r2SCANh predicts that ordered WAl$_{0.5}$In$_{0.5}$O$_{4}$ (P-3m1, trigonal) (remark: doubtful: it includes the strain energy of another functional's geometry) has a mixing enthalpy with respect to P-3m1 WInO$_{4}$ and P-3m1 WAlO$_{4}$ of 215.7 meV/atom.